## (101) surface of α-cristobalite SiO<sub>2</sub> with 4.9 Q³ silanols/nm², band of the skeletal bend at N bonded to two C and Hf (mixed with the Hf-N stretch of N bonded to two C and Hf; one mode per cell) at the reacting site after the step Hf-O-H* + Hf(NMe2)4 → Hf-O-Hf(NMe2)3* + HNMe2 (earlier: HfCl4 binds at O-H and loses Cl as HCl, then H2O replaces the grafted group's Cl with OH, releasing HCl (three times)), 1.6 nm² cell
rev-vdW-DF2 results
remark: such values missed their lab check in r2SCAN+rVV10; the product may have lower forms
harmonic vibrational frequency: 471 1/cm